Ge,Ti-codoped polar orthorhombic Hf$_{0.5}$Zr$_{0.5}$O$_{2}$ (Pca2₁) with 3.12% Ge and 3.12% Ti on the cation sites, zero stress, single Hf$_{15}$Zr$_{15}$GeTiO$_{64}$ SQS, homogeneous polarization switching via the tetragonal phase by r2SCAN+rVV10 → transition-state volume per cation 33.52 Å3, calculated bandgap energy (at the transition state) 3.6 eV